Calculated properties

powellite (CaMoO4), (0 0 1) face, outermost layer 2 O, subsurface CaMo, from the bulk band edges
functional: r²SCAN
ionization energy: 7.80 eV

(1 1 0)-oriented ordered AlSb0.25As0.75 surface in P-43m, outermost layer Al2As2, subsurface Al2SbAs, from the bulk band edges
functional: HSE
ionization energy: 5.49 eV

(1 2 2)-oriented C6H4CuN5 surface in P-1, outermost layer CuN, subsurface N, from the bulk band edges
functional: r²SCAN+rVV10
ionization energy: 4.68 eV

(1 0 -1)-oriented C26H28CdN4O8 surface in P-1, outermost layer H (out of HO), subsurface H (out of CH3), C, CH, C (out of CH), H (out of CH), C, CH2 (out of CH3), O, H, CH, O (out of HO) and CH4N, from the bulk band edges
functional: HSE
ionization energy: 5.89 eV